DFT results

Calculations on substitutional Br on the Se site (BrSe) (next to 2 Mo and 1 W) in MoWS3Se [Pm] (site fraction 1/4) with PET-OMAD-S+D3(BJ) (machine-learned potential) yield a substitution energy of 0.4 eV.